Simulation summary

Q: What does HSE06 on r2SCAN geometries give for an O atom (neighbours Ga at 1.91 Å (which has 4 O), Zn at 1.91 Å (4 O), In at 2.05 Å (3 O); 2.42 Å from the defect) at an O vacancy holding one H (charge 0; as H on metal; the missing O was bonded to 3 In and 1 Ga; nearest metals Ga at 1.9 Å, In at 2.3 Å, In at 2.5 Å, In at 2.8 Å and In at 2.9 Å) in low-density amorphous InGaZnO4 (5.53 g/cm³) (remark: not checked against measurements; a learned potential made the glass; this form is never the stable one in HSE06)?
A: The ¹⁷O isotropic hfcc is -30.3 MHz, the principal value of A(¹⁷O) with the smallest magnitude is -16.1 MHz, the oxygen-17 principal hyperfine parameter A of intermediate magnitude is -16.6 MHz and the largest-magnitude principal value of the ¹⁷O hyperfine tensor is -58.0 MHz.